BiInO3 (C2/c)
functional: DFT (r2SCAN)
effective mass of holes at an angle of 16° to [101]: 2.8 m₀
m_h* along b: 3.9 m₀
effective mass of holes at an angle of 14° to [10−1]: 7.0 m₀

IrRh2V3 (Cmmm)
functional: DFT (r2SCAN)
net magnetization: 0.00 μ_B/atom

Ga3Co2Y (Cmcm)
functional: DFT (r2SCAN)
net magnetization: 0.00 μ_B/atom

Al5CuIr4 (P4/mmm)
functional: DFT (r2SCAN)
volume per atom: 13.3 Å3/atom